Computed values

rev-vdW-DF2 run on Rh(111) under a methylated silica monolayer that faces it with 4 hydroxyl groups per Si8O12 cell, low-k dielectric model (remark: not checked against measurements; an idealized interface) finished: work of adhesion, W_ad = 0.253 J/m2
r2SCAN meta-GGA run on hcp-Ru(0001)/ThSi₂-type-LaSi₂(100) interface, stacking from bottom to top, 30:3 coincidence cell, strain ≤ 1.5%, close-packed rows rotated by 26° from one crystal to the next (remark: this method missed its lab check; an idealized interface) finished: work of adhesion between the lower Ru and the upper LaSi₂ = 2.94 J/m2
r2SCAN meta-GGA run on CsCl-type RhAl(110) / C11b WSi2(110) junction, stacking from bottom to top, 11:8 coincidence cell, strain ≤ 2.1%, close-packed rows rotated by 13° from one crystal to the next (remark: this method missed its lab check; an idealized interface) finished: work of adhesion (W_adh) between the lower RhAl slab and the upper WSi₂ slab = 2.90 J/m2
r2SCAN meta-GGA run on the bcc W(110) / 4 atomic planes of Mo2N (fcc metal with ordered N in half of its octahedral holes)(001) / bcc W(110) junction, listed from the bottom up, matched at 8:3:8 surface cells, strained by up to 2.7%, each crystal's close-packed rows turned from the last one's by 8° then 8° (remark: this method missed its lab check; an idealized interface; a layer is distorted or partly rebuilt) finished: W_ad between the Mo₂N and the upper W = 4.58 J/m2